First-principles data

a-InGaZnO₄ cooled at a rate of 3 × 10¹² K/s, O atom (bonded to 2 In and 1 Zn at 1.99 to 2.05 Å), quenched sample no. 2, free of defects
functional: HSE06 on r²SCAN geometries
remark: such values missed their lab check; a learned potential made the glass
quadrupole coupling C_Q of ¹⁷O: 4.40 MHz

Si₄₄N₆₂H₂₆ supercell representing amorphous SiN:H with 20 at% H, reaction Si-N + H2 → Si-H + H-N of one molecule with one Si-N bond, lowest value found among bonds of this type
functional: r²SCAN+rVV10
remark: barely checked against measurements; the glass is a bond-switching model; probably about 0.2 eV too low, to judge by coupled cluster on molecules; the attacked bond doesn't fully break
transition-state energy (relative to the free gas and the empty glass): 1.22 eV

4H-SiC, F_C defect, 4H polytype, hexagonal (h) C site, neutral, 1 unpaired electron, F relaxed off the site
functional: HSE06
remark: from a small supercell, whose images affect the defect strongly
distance from F to Si (the nearest Si among the neighbors of F and of its starting site): 1.67 Å
distance from F to Si (the 2nd nearest Si among the neighbors of F and of its starting site): 2.16 Å
distance from F to Si (the 3rd to 4th nearest Si among the neighbors of F and of its starting site): 2.44 Å

alpha-quartz SiO2 in P3221, F on O's site, charge +1, atom: Si with 3 O at 1.57 to 1.58 Å and 1 F at 1.77 Å, 1.8 Å from the defect
functional: PBEsol ΔSCF on r²SCAN geometries
remark: such values missed their lab check; the frozen core may make Si's shifts 10 to 20% too large
core-level Si 2p binding-energy shift (relative to the perfect crystal): 2.12 eV